Calculated properties

Ni$_5$Ga$_3$B$_2$ (P4/mbm) by DFT (r2SCAN) -> net magnetization 0.00 μB per atom
CsGd2Ru6Si4As2 (I4/mmm) by DFT (r2SCAN) (remark: the magnetic order is undecided) -> net magnetization 0.95 μB per atom
Ti$_5$V$_7$Ge$_8$C$_8$ (P-3m1) by DFT (r2SCAN) -> net magnetization 0.00 μB per atom
Mg2SnTe2I2 (R-3m) by r2SCAN+rVV10 -> net magnetization 0.00 μB per atom
CsLuHf2O6 (R-3) by DFT (r2SCAN) -> net magnetization 0.00 μB per atom
Y$_2$Mg$_7$Sn (P4/mmm) by DFT (r2SCAN) -> net magnetization 0.00 μB per atom
Ta$_3$VC$_4$ (R-3m) by DFT (r2SCAN) -> net magnetization 0.00 μB per atom
α-ZrSi (Pnma) by DFT (r2SCAN) -> net magnetization 0.00 μB per atom
Tb$_5$Ag$_2$Sb (Pna2$_1$) by r2SCAN+rVV10 (remark: 4f moments left out) -> net magnetization 0.00 μB per atom
Ga(SO$_4$)F (C2/c) by r2SCAN+rVV10 -> net magnetization 0.00 μB per atom
Li$_2$Mo$_6$Se$_3$S$_3$ (P-3) by r2SCAN+rVV10 -> net magnetization 0.00 μB per atom
La$_2$PdPb$_6$ (Fm-3m) by DFT (r2SCAN) -> net magnetization 0.00 μB per atom
NaGeNbO$_5$ (P2$_1$/c) by DFT (r2SCAN) -> net magnetization 0.00 μB per atom
Ni3Sb5 (Cmc21) by DFT (r2SCAN) -> net magnetization 0.00 μB per atom
ScGe$_6$Te$_2$ (R-3m) by DFT (r2SCAN) -> net magnetization 0.00 μB per atom
LiTi$_2$N$_3$ (C2/m) by hybrid DFT (HSE06) -> net magnetization 0.00 μB per atom
Sc5As3 (Pnma) by DFT (r2SCAN) -> net magnetization 0.00 μB per atom
In5Os(BO3)6 (P321) by DFT (r2SCAN) -> net magnetization 0.00 μB per atom
Gd$_4$O$_3$(O$_2$)$_3$ (Cm) by r2SCAN+rVV10 (remark: the magnetic order is undecided) -> net magnetization 0.00 μB per atom
BiTi(PO$_4$)$_3$ (R-3) by r2SCAN+U+rVV10 -> net magnetization 0.00 μB per atom
V$_2$Te$_3$ (C2/m) by r2SCAN+rVV10 -> net magnetization 0.81 μB per atom
2H-CuCoO$_2$ by r2SCAN+U -> net magnetization 0.00 μB per atom
BaY$_2$GeO$_3$N$_2$ (Fmmm) by PBE0 -> net magnetization 0.00 μB per atom
V$_2$O$_5$ (I4/m) by DFT (r2SCAN) -> net magnetization 0.00 μB per atom
Tl$_6$W$_2$TeO$_{18}$ (P321) by r2SCAN+rVV10 -> net magnetization 0.00 μB per atom
La$_2$ZnO$_2$Te$_2$ (P4$_2$/nmc) by r2SCANh -> net magnetization 0.00 μB per atom
Rb3Y6Ni4Bi5Se2 (R3m) by DFT (r2SCAN) -> net magnetization 0.00 μB per atom
Li$_3$Y$_5$Te$_8$ (R-3m) by r2SCAN+rVV10 -> net magnetization 0.00 μB per atom
Al$_3$SbTe$_6$ (P-31c) by r2SCAN+rVV10 -> net magnetization 0.00 μB per atom
Sr4WO7 (P21) by hybrid DFT (HSE06) -> net magnetization 0.00 μB per atom
Ni$_2$TaSi (P6$_3$/mmc) by DFT (PBEsol) -> net magnetization 0.00 μB per atom
Cs$_2$MoS$_4$ (Pnma) by r2SCAN+rVV10 -> net magnetization 0.00 μB per atom